Computed values

According to r2SCAN ΔSCF on HSE06 geometries, a Si atom (bonded to 1 H at 1.48 Å, 2 O at 1.64 to 1.65 Å and 1 Si at 2.34 Å; 1.4 Å into the amorphous SiO2 from the interface) in a stack of SiO2-on-silicon system with (111) substrate orientation (remark: atoms' shifts narrowly missed their lab check; one small model of the interface; the frozen core made Si's shifts 12% too large in test molecules; includes this model's interface dipole) has a core-level Si 2p binding-energy shift (relative to the mean line inside the Si) of 2.16 eV.